Computed values

According to r2SCAN, hexagonal Ba3Hf3O6(BO3)2 (P-62m, hexagonal) has an average volume per atom of 14.3 Å3/atom.